DFT results

| Crystal | Symmetry | Case | Method | Remark | E(pair) − E(isolated defects) [eV] |
|---|---|---|---|---|---|
| Ge6SbSi9 | C2/m, No. 12 | far pair | r2SCAN meta-GGA | doubtful | 0.059 |
| Ag4Sr9YZn2 | Cm, No. 8 | far pair | HSE06 hybrid DFT | doubtful: it includes the strain energy of another functional's geometry | -0.055 |